Computed values

Formula	Space group	System	Theory	Remark	Result
MgPtAs	F-43m	-	N12	-	DOS near E<sub>F</sub> (about ±0.2 eV) 0.421 states/eV per atom; mean magnitude of the group velocity on the Fermi surface 7.149 10⁵ m/s; isotropically averaged Drude plasma energy 5.899 eV; product of resistivity and electron mean free path, averaged over directions 11.07 10⁻¹⁶ Ω m²
LaNiAl	#129	-	optB88-vdW	-	DOS near E<sub>F</sub> (about ±0.2 eV) 0.705 states/eV per atom
K2Mg2PSb	P4mm	-	TPSS	-	atomic volume 29 Å^3/atom
BiSc3Te6	R3m	-	rVV10	-	lowest zone-center optical phonon frequency (negative if imaginary) 16.90 cm^-1
Au2Ag5	C2/m	-	PET-OMat-S (machine-learned potential)	-	lowest zone-center optical phonon frequency (negative if imaginary) 61.14 cm^-1
Ti<sub>2</sub>Ag<sub>2</sub>Cu<sub>2</sub>InAl	#115	-	r2SCAN	-	electron-phonon resistivity at 300 K 25 μΩ cm
Ca2ScRuO6	Fm-3m, #225	-	mBEEF	not the ground state	heat of formation -2.7 eV atom⁻¹
LiTiPtTl	#216	-	mBJ	-	calculated minimum direct energy gap 1.363 eV
Fr<sub>2</sub>CdH<sub>4</sub>	#139	-	PBEsol	-	Debye temperature Θ<sub>D</sub> from the average sound velocity 153.0 K
TaPt	#166	-	PET-OMat-S (machine-learned potential)	-	atomic volume 17 Å^3/atom
Ba2TiTaO6	P4/mmm	on the lattice of Ba2AlTaO6	HSE06	-	calculated band gap 0.0 eV
Zr2Pt2Se7Te	P3m1	-	r2SCAN+D3(BJ)	-	length of lattice vector a 3.789 Å; cell length c 23.12 Å; theoretical density 7.237 g/cc; mean NN distance 2.621 Å; shortest Zr–neighbor distance in the first coordination shell 2.687 Å; longest center-to-vertex distance in the Zr coordination polyhedron 2.696 Å